Sb substituting for Ge (next to 3 In) in Ba3In2Ge4 (C2/m) (1 in 12) was studied in HSE06, where its near-Fermi-level density of states (DOS, window half-width ≈ 0.4 eV) equals 0.188 states/eV per atom. Within SOGGA, a zirconium-on-niobium substitution (4-fold site) in Nb3S (C2) (1 out of 24) is found to have a near-Fermi-level density of states (DOS, window half-width ≈ 0.4 eV) of 0.664 states/eV per atom. Ni2Cu3AlIn4 (Cm) was studied in HISS, where its near-Fermi-level density of states (DOS, window half-width ≈ 0.4 eV) equals 0.232 states/eV per atom. Ni substituting for Pd (4-fold site) in Pd3Te4 (I41/amd) (1 in 12) was studied in AM05, where its near-Fermi-level density of states (DOS, window half-width ≈ 0.4 eV) equals 0.584 states/eV per atom. The neutral aluminum vacancy in BaLaAl2Ge2 (P-3m1) (54-atom supercell) was studied in HISS (remark: doubtful: the cells may differ in a second way, such as a distortion that only some of them made, so their differences needn't come from the stated change), where its near-Fermi-level density of states (DOS, window half-width ≈ 0.4 eV) equals 0.350 states/eV per atom. Within MS2, a neutral Si-on-Mo antisite in W2MoSiC4 (P3m1) (32-atom cell) is found to have a near-Fermi-level density of states (DOS, window half-width ≈ 0.4 eV) of 0.471 states/eV per atom. Within optB88-vdW, the neutral sulfur vacancy (site 5 of 6) in ordered SnS1.5Se0.25Te0.25 (P3m1) (36-atom supercell) is found to have a near-Fermi-level density of states (DOS, window half-width ≈ 0.4 eV) of 0.162 states/eV per atom. Within HISS, a neutral Au vacancy in Pd5AuCu2 (I4/mmm) (32-atom cell) is found to have a near-Fermi-level density of states (DOS, window half-width ≈ 0.4 eV) of 0.473 states/eV per atom. Within r²SCAN, a magnesium-on-indium substitution in RuIn2 (P4/mmm) (1 out of 16) is found to have a near-Fermi-level density of states (DOS, window half-width ≈ 0.4 eV) of 0.449 states/eV per atom. WCoGe2Si2 (P4/mmm) was studied in LAK, where its near-Fermi-level density of states (DOS, window half-width ≈ 0.4 eV) equals 0.268 states/eV per atom. Within r²SCAN, CaRh2Al2 (P4/nmm) is found to have a near-Fermi-level density of states (DOS, window half-width ≈ 0.4 eV) of 0.359 states/eV per atom. Within HSE06, the neutral copper vacancy (site 1 of 4) in Mo3Cu4Al4 (Cm) (33-atom supercell) is found to have a near-Fermi-level density of states (DOS, window half-width ≈ 0.4 eV) of 0.358 states/eV per atom. Within r²SCAN, a neutral Ba interstitial in BaAu2GeSn (P4/nmm) (30-atom cell) is found to have a near-Fermi-level density of states (DOS, window half-width ≈ 0.4 eV) of 0.371 states/eV per atom. Within PBEsol, Ca2Ni3CuGa4 (P-4m2) is found to have a near-Fermi-level density of states (DOS, window half-width ≈ 0.4 eV) of 0.579 states/eV per atom. Within r²SCAN, a fluorine-on-oxygen substitution in LaRu4Cu3O12 (Im-3) (1 out of 24) is found to have a near-Fermi-level density of states (DOS, window half-width ≈ 0.4 eV) of 0.740 states/eV per atom. La2NiPtSn (Pm) was studied in TM, where its near-Fermi-level density of states (DOS, window half-width ≈ 0.4 eV) equals 0.718 states/eV per atom. Zr4Ir3Co (Pm) was studied in HSE06, where its near-Fermi-level density of states (DOS, window half-width ≈ 0.4 eV) equals 0.468 states/eV per atom. Within optB88-vdW, the neutral germanium vacancy in Sr2Pd3Ge (R-3m) (24-atom supercell) is found to have a near-Fermi-level density of states (DOS, window half-width ≈ 0.4 eV) of 0.417 states/eV per atom. A platinum-on-nickel substitution in CoNi2Cu3Al6 (Cmmm) (1 out of 4) was studied in HSE06, where its near-Fermi-level density of states (DOS, window half-width ≈ 0.4 eV) equals 0.190 states/eV per atom and its spin polarization P close to the Fermi level equals -12.72 %. Within LDA (VWN), Sb3Se4 (R-3m) is found to have a near-Fermi-level density of states (DOS, window half-width ≈ 0.4 eV) of 0.375 states/eV per atom. V6WO12 (R-3) was studied in r²SCAN+rVV10, where its near-Fermi-level density of states (DOS, window half-width ≈ 0.4 eV) equals 0.297 states/eV per atom, its spin polarization P close to the Fermi level equals 99.86 % and its largest single-site spin moment (m_max) equals 1.600 Bohr magnetons. Ba3Fe2SnO9 (P4/mmm) was studied in LDA, where its near-Fermi-level density of states (DOS, window half-width ≈ 0.4 eV) equals 0.226 states/eV per atom, its spin polarization P close to the Fermi level equals -18.20 % and its largest single-site spin moment (m_max) equals 3.003 Bohr magnetons. The neutral aluminum vacancy (6-fold site) in SrLa2Ag2Al7 (C2/m) (36-atom supercell) was studied in OFR2, where its near-Fermi-level density of states (DOS, window half-width ≈ 0.4 eV) equals 0.480 states/eV per atom. A cadmium-on-silver substitution in Ag4Zn (C2/m) (1 out of 24) was studied in PBEsol, where its near-Fermi-level density of states (DOS, window half-width ≈ 0.4 eV) equals 0.274 states/eV per atom.